DFT results

compound, space group, case, method, result
Y3Ru2Al, P4/mmm, on the lattice of Y3Ru2In, HSE12s+SOC, density of electronic states g(E) within roughly 0.2 eV on either side of the Fermi level 0.475 states/eV per atom
MgPdAu6, I4/mmm, "biaxial ε∥ = -2.4%, (001) plane", DFT-PBEsol, density of electronic states g(E) within roughly 0.2 eV on either side of the Fermi level 0.281 states/eV per atom; ⟨σ∥⟩ (tension positive) -3.866 GPa
Ni2CuSn4, R-3m, -, AM05, density of electronic states g(E) within roughly 0.2 eV on either side of the Fermi level 0.355 states/eV per atom
PtCuAl3, Imm2, -, DFT-PBEsol, density of electronic states g(E) within roughly 0.2 eV on either side of the Fermi level 0.253 states/eV per atom
B2 TaRu, Pm-3m, -, AM05+SOC, density of electronic states g(E) within roughly 0.2 eV on either side of the Fermi level 1.524 states/eV per atom; average vF 3.376 10⁵ m/s
NdAlSi2, P-3m1, "biaxially strained by +2.4% in the (0001) plane, cell otherwise fixed", DFT-HSE06, density of electronic states g(E) within roughly 0.2 eV on either side of the Fermi level 0.281 states/eV per atom; spin polarization P close to the Fermi level 9.64 %; largest local magnetic moment (spin contribution) 3.061 μ_B; strain energy 13.79 meV/atom; ⟨σ∥⟩ (tension positive) 4.318 GPa
CuGaSeTe, R3m, -, HSE06+D3(BJ), density of electronic states g(E) within roughly 0.2 eV on either side of the Fermi level 0.397 states/eV per atom
Ti4WMn5, P4/mmm, -, rev-vdW-DF2, density of electronic states g(E) within roughly 0.2 eV on either side of the Fermi level 0.929 states/eV per atom; largest local magnetic moment (spin contribution) 0.001 μ_B
Al4N2PSb, Cm, constrained to the Ga4N2PSb lattice, vdW-DF-cx, density of electronic states g(E) within roughly 0.2 eV on either side of the Fermi level 0.234 states/eV per atom
TaNi2Si2, I4/mmm, -, WC, density of electronic states g(E) within roughly 0.2 eV on either side of the Fermi level 0.499 states/eV per atom
Mn3Ir4Ga, Pmmm, -, TASK, density of electronic states g(E) within roughly 0.2 eV on either side of the Fermi level 0.671 states/eV per atom; spin polarization P close to the Fermi level 37.02 %; largest local magnetic moment (spin contribution) 3.806 μ_B
NiCuAl2, P4/mmm, +1% biaxial strain in the (001) plane, TM, density of electronic states g(E) within roughly 0.2 eV on either side of the Fermi level 0.243 states/eV per atom; average vF 8.859 10⁵ m/s; strain energy 1.208 meV/atom; ⟨σ∥⟩ (tension positive) 1.808 GPa
niobium(II) oxide (NbO), Pm-3m, uniaxial [111] strain of +1.5%, DFT-HSE06, density of electronic states g(E) within roughly 0.2 eV on either side of the Fermi level 0.235 states/eV per atom
body-centered cubic columbium, -, -, MS1, density of electronic states g(E) within roughly 0.2 eV on either side of the Fermi level 1.522 states/eV per atom; average vF 5.642 10⁵ m/s
FePSe, Immm, constrained to the TiPSe lattice, DFT-PBEsol, density of electronic states g(E) within roughly 0.2 eV on either side of the Fermi level 0.818 states/eV per atom; spin polarization P close to the Fermi level -31.14 %; largest local magnetic moment (spin contribution) 1.375 μ_B
Pt4Co4Ga, I4/mmm, -, AM05, density of electronic states g(E) within roughly 0.2 eV on either side of the Fermi level 0.942 states/eV per atom; spin polarization P close to the Fermi level -63.43 %; largest local magnetic moment (spin contribution) 1.735 μ_B